First-principles data

At the r2SCAN+rVV10 level, a free-standing (101) film of 6 cation layers cut from tetragonal (P42/nmc) Hf0.5Zr0.5O2 (indexed on a 3.6 × 3.6 × 5.2 Å cell, Hf and Zr in alternate planes, with 2 H2O taken up on each face, doped with 1 Sr for Hf and 1 O vacancy per 45 Å² cell, dopants in the middle layers) (remark: not checked against measurements) shows a solution energy E_sol referenced to NaCl-type SrO and monoclinic HfO2 of 0.066 eV per Sr. According to LAK on r2SCAN geometries, a Ga atom (bonded to 4 O; to 5 O without the defect; 2.28 Å from the defect) at an O vacancy holding two H (charge 0; as two H on metals; the missing O was bonded to 2 In, 1 Ga and 1 Zn; nearest metals In at 2.0 Å, In at 2.2 Å, Ga at 2.3 Å, Zn at 2.8 Å and Ga at 3.3 Å) in amorphous mixed oxide of indium, gallium and zinc in the atomic proportions 3:1:2 (remark: such values missed their lab check; a learned potential made the glass; includes a lasting rearrangement of the glass) has a C_Q(⁷¹Ga) of 12.9 MHz. According to DD-RSH-CAM, Au at an interstitial site in cubic ordered Ga0.875Al0.125As in No. 216 (alloy with an ordered atomic arrangement) (remark: a lower state may be missing; spin-orbit coupling matters here, and is left out; less sure for a partly filled d or f shell; this method missed its lab check) has a (+/-) level relative to the valence band maximum of 1.28 eV and a (+/-) level's depth below the conduction band minimum of 0.42 eV. According to HSE06, a Cu–S defect pair (Cu_{i}–S_{O}) in baddeleyite-type hafnia (ground-state structure at each charge state q) (remark: not checked against measurements) has a variation in defect formation energy with Fermi level at the top of the valence band, charge state -1, isotropic volume change of -1.5% of 408 meV, a variation in defect formation energy with Fermi level at the top of the valence band, charge state -1, isotropic volume change of +1.5% of -379 meV, a strain-induced shift in formation energy under -2% in-plane biaxial strain on (001), q = -1, E_F = E_VBM of 596 meV, a strain-induced shift in formation energy under +2% in-plane biaxial strain on (001), q = -1, E_F = E_VBM of -547 meV, a ΔE^f (q = -1, E_F = E_v, σ ∥ [100], ε = -1%) of 194 meV and a ΔE^f (q = -1, E_F = E_v, σ ∥ [100], ε = +1%) of -202 meV. At the HSE06-D3(BJ)//r2SCAN+rVV10 level, the etch step CH3Cl(g) → CH3 (on 1 O) + Cl (on 1 Al), with the surface's O-Al and O-Al formed, and O-Al parted (CH3Cl breaking its C-Cl bond) on adsorbate-free amorphous Al2O3 (1.11 nm² surface cell) (remark: not checked against measurements; one patch of a glass that a learned potential made) shows a ΔE_ads prior to reaction (< 0 when bound) of -0.83 eV and an E_rxn (product minus isolated reactants) of -1.63 eV. At the LAK on r2SCAN geometries level, cubic ZnS (F-43m) doped with Ga on 3.12% of the Zn sites (8.0×10²⁰ cm⁻³) (periodic dopants in the neutral charge state, lattice vectors of the r2SCAN-relaxed undoped host, spin-orbit effects omitted) (remark: not checked against measurements) shows a mean energy of the minority-spin Ga s level in the conduction band (above the valence band edge) of 3.51 eV, a bottom of the minority-spin Ga s level in the conduction band (above the valence band edge) of 3.34 eV, a top of the minority-spin Ga s level in the conduction band (above the valence band edge) of 3.58 eV, a filling of the minority-spin Ga s level in the conduction band of 0.0 % and a share on Ga of the minority-spin Ga s level in the conduction band of 40 %. According to HSE06, an O vacancy near the interface of amorphous ZrO2 on amorphous SiO2 (2.7 Å into the amorphous SiO2 from interface 2, at a site bonded to 2 Si) (remark: one site in one model) has a net magnetic moment (spin only) in charge state 0 of 0.00 Bohr magnetons and a R_min(Si-Si) across the vacancy (charge 0) of 2.47 Å. According to HSE06, a near-interface As vacancy at Al2O3 on As-terminated In0.5Ga0.5As(001) (site 9.7 Å inside In0.5Ga0.5As from interface 1, where the upper (001) face of In0.5Ga0.5As, terminated by As, meets Al2O3, with 2 Ga and 2 In nearest neighbours) (remark: one site in one model; one charge is only metastable; this method missed its lab check; includes rebonding) has a Franck–Condon (vertical) charge transition level, +2 → +1, above the In0.5Ga0.5As valence band edge of 0.11 eV, a lattice relaxation energy following the vertical +2 → +1 transition of 0.69 eV and a mass-weighted structural difference between the equilibrium geometries in charge states +2 and +1 of 7.9 amu^½ Å. At the LAK on r2SCAN geometries level, cubic SrTiO3 (Pm-3m) doped with Mo on 3.7% of the Ti sites (6.2×10²⁰ cm⁻³) (periodic array of neutral dopants, at the undoped r2SCAN lattice, site symmetry 4/mmm, no spin-orbit coupling) (remark: not checked against measurements; another form is close in energy, and other methods may prefer it; one dopant per cell can't show mixed charge states) shows a number of mobile carriers per dopant in the bands of the host of 0.00. According to LDA, zinc blende AlN co-doped with 4.17% Ca and 4.17% Sn on the cation sites (relaxed lattice parameters and positions (zero stress), one Al44Ca2Sn2N48 SQS, no configurational averaging) (remark: not checked against measurements) has a lattice parameter a of 4.398 Å. According to rev-vdW-DF2, AlI3 adsorbed on Al/Sc-terminated Al3Sc(111) precovered with 2.5 acac per nm² (2.03 nm² cell, acac: acetylacetonate) (remark: this method missed its lab check on clean surfaces; the layer rearranges into a higher form than its reference, and a lower one may exist; an adsorbed state may be short-lived) has an adsorption energy, with more negative values meaning stronger binding of -1.57 eV. At the HSE06 ΔSCF on r2SCAN geometries level, an O atom (neighbours Ga at 1.84 Å (which has 3 O), Ga at 1.89 Å (4 O), Zn at 2.01 Å (4 O); 1.87 Å from the defect) at an O vacancy with one H 3.8 Å away (charge -1; as H on metal; the missing O was bonded to 3 Ga; the metals nearest to the vacant site are Ga at 1.4 Å, In at 2.1 Å, Zn at 2.4 Å, Ga at 3.3 Å and Ga at 3.4 Å) in amorphous mixed oxide of indium, gallium and zinc in the atomic proportions 1:3:2 (remark: not checked against measurements; a learned potential made the glass; metals trap two of the electrons, and in HSE06 such forms are almost never as stable as charge +1; without the cell's charged background, about 0.2 eV higher per unit of positive charge) shows an O 1s core-level shift (CLS) from the mean O binding energy in the pristine film of -0.51 eV. According to r2SCAN-D4//ωB97X-D3(BJ), the gas-phase dissociative electron attachment e⁻ + Nb(CF3)Cl4 → NbCl4 + CF3⁻ (remark: not checked against measurements) has a thermochemical threshold E_th(0 K) of 0.02 eV. According to r2SCAN+rVV10 on r2SCAN geometries, an extra Ni atom in amorphous GeSe (charge 0, mean over cells) (remark: not checked against measurements; a learned potential made the glass) has a ΔE‡ for 10 Å migration from the lowest-energy site of 1.33 eV. According to harmonic transition-state theory on rev-vdW-DF2, RuCl2(CO)3(ads) → RuCl(CO)3(ads) + Cl(ads) on Ru(0001) at a Zn precoverage of 15.7 nm⁻² (surface cell area 1.02 nm²) (remark: this method missed its lab check on clean surfaces' barriers; it may split as it lands; may be too fast, as any rise to the separated fragments isn't counted) has a log₁₀ of the forward rate constant k_f (s⁻¹) at 200 °C of 12.3, a log₁₀ of the forward rate constant k_f (s⁻¹) at 300 °C of 12.4 and a log₁₀ of the forward rate constant k_f (s⁻¹) at 400 °C of 12.5. According to r2SCAN+rVV10, the reaction B(C2H5)3(g) → B(C2H5)2* + C2H5* (dissociative adsorption; B(C2H5)2 goes to the Al adatom and C2H5 to the Al rest atom) at an adatom and the nearest rest atom (bare Al and bare Al) on 2×2 Al-adatom reconstruction of clean AlN(0001) (1.00 nm² supercell) (remark: its k-points omit Γ, so the gap may be too wide) has an energy of the slab's highest occupied state with respect to vacuum prior to reaction of -4.51 eV and a vacuum-aligned lowest empty level of the slab before the surface reaction of -3.00 eV. At the ωB97M-V/C-PCM//B3LYP-D4 level, the aqueous oxidation of the Si-H bond of Si-H at a corner of a ten-atom cage cut from silicon and capped with H, as on a (111) face (a cluster model of silicon) by H2SO5 (+3 explicit H2O, [preassociated etchant] = 1 M, one-step oxidation) (remark: this method missed its lab check; B3LYP-D4 and ωB97M-V disagree, so the saddle may be misplaced; probably too high, as this functional overestimates saddles with a long O-O bond) shows an overall free-energy barrier ΔG‡ (25 °C, largest climb from the reactants or any earlier minimum) of 145.1 kJ mol⁻¹ and a common logarithm of the transition-state theory (TST) rate per bond per second with 1 molar pre-associated etchant at 25 °C of -12.6. According to RPBE ΔSCF on r2SCAN+rVV10 geometries, an S atom (bonded to 4 W of the surface) of reacted SF4 (split into S (on W) and 4 × F (on W)) on pristine tungsten (110) substrate (coverage 0.88 × 10¹⁴ cm⁻²) (remark: not checked against measurements; other products may be lower) has a shift in S 2p3/2 core ionisation energy (binding energy plus adsorbate-free surface work function) relative to sulfur attached to 4 F in SF4 gas of -10.33 eV. According to B3LYP-D4/C-PCM, the first transition state in the aqueous cleavage of the Si-O bond of Si(CF3)(OH)2-OSiH3 (a cluster model of a low-k film or a silane's monolayer) by water (helped by H3PO4) (3 further explicit waters, etchant at 1 mol/L, associative path; at this point: Si-O forms) has an interatomic distance r(Si-O) for the bond to the departing group of 1.622 Å, an imag. freq. (abs. value) of 74 cm^-1, an internuclear distance of the nascent Si–O bond of 2.235 Å and an angle of the bond being formed to the leaving-group bond of 84 deg. According to LDA, wurtzite AlN alloyed with Be and Si at 8.33% and 8.33% of the cation sites, respectively (zero stress, single Al40Be4Si4N48 SQS, homogeneous polarization switching via the nonpolar h-BN-like phase) (remark: not checked against measurements) has a polarization switching barrier of 204.7 meV per formula unit, a ΔE between final and initial polarization states, E_final − E_initial, with dopants kept on their original sites of -2.0 meV per formula unit and a spontaneous polarization P_s (half the switched charge along c) of 138.9 μC cm⁻². According to r2SCAN on r2SCAN+rVV10 geometries, a Hf atom (bonded to 10 C and 2 Cl, and to O of the surface) of intact adsorbed HfCp2Cl2 on SiO2 (amorphous, dried, strained and exposed Si, free OH: 1.4/nm²) (coverage 0.69 × 10¹⁴ cm⁻²) (remark: one small patch, and a learned potential made the glass; the surface is metastable, as it has a lower form) has a ground-state q_Bader(Hf) of 2.24 e, a Bader charge of Hf with the core hole (hole charge included) of 2.12 e and a gain in QTAIM electron population of the adsorbate due to the core hole (exaggerates the charge transfer) of 0.19. At the harmonic transition-state theory on r2SCAN+rVV10//rev-vdW-DF2 level, the reaction (MeCp)* → cyclo[C(CH2)CHCHCHCH]* + H* on Rh(100) (remark: the same calculation in rev-vdW-DF2 missed its lab check on barriers) shows a log₁₀ of the forward rate constant k_f (s⁻¹) at 200 °C of 10.4, a log₁₀ of the forward rate constant k_f (s⁻¹) at 300 °C of 10.7, a log₁₀ of the forward rate constant k_f (s⁻¹) at 400 °C of 11.0 and a log10 of the backward rate constant in site⁻¹ s⁻¹ at 300 °C and unit coverages of 6.5. At the r²SCAN level, an In atom (with a share of the trapped electrons; neighbours O at 2.16, 2.17 and 2.22 Å; nearest metal In at 3.04 Å; 2.89 Å from the defect) at interstitial H (charge -1; as a hydroxyl; nearest metals Ga at 2.4 Å, Zn at 2.5 Å, In at 2.6 Å, In at 2.8 Å and In at 2.9 Å) in amorphous mixed oxide of indium, gallium and zinc in the atomic proportions 3:1:1 (remark: such values missed their lab check, which had only other elements; a learned potential made the glass; it may ionize in a larger cell; metals trap two of the electrons, and in HSE06 such forms are almost never as stable as charge +1; includes a lasting rearrangement of the glass) shows a quadrupole coupling constant C_Q of ¹¹⁵In of -153 MHz and a quadrupolar asymmetry parameter η_Q of 0.85. At the DD-PBE0 on HSE06 geometries level, a H–Al defect pair (H_{i}–Al_{Hf}) in ordered Hf0.5Zr0.5O2 in No. 7 (polar orthorhombic phase, Hf and Zr in alternate (001) planes, charge +1, spin 1/2, about C1 symmetry, nucleus: Hf with 7 O at 2.08 to 2.22 Å, 2.13 Å from the atom with the most spin) (remark: a lower, rearranged state exists) shows a net spin within the atom's Voronoi cell of -0.014 electrons.